Simulation summary

Ge₄Si₅O₁₈ (C2, #5) / DFT-r2SCAN / volume: 13.0 Å³ per atom
V2In2N (R-3m), no spin / DFT-r2SCAN / volume: 15.7 Å³ per atom
Ca₄GeSi (Pmc2₁, #26) / DFT-r2SCAN / volume: 27.7 Å³ per atom
Zr6Co5Bi6 (Pmm2) / DFT-r2SCAN / volume: 20.7 Å³ per atom
Lu₁₅TaW₇TcO₄₈ (P1, #1) / DFT-r2SCAN / volume: 11.9 Å³ per atom
K₂Zn₂HfSeS₄ (C2/c, #15) / DFT-r2SCAN / volume: 24.3 Å³ per atom
MgIn₂AlSb₃Te (P1, #1) / r2SCAN+rVV10 / volume: 33.1 Å³ per atom
Sc4Zr2Cu8Be12Zn3 (I4/mmm) / DFT (LDA) / volume: 11.8 Å³ per atom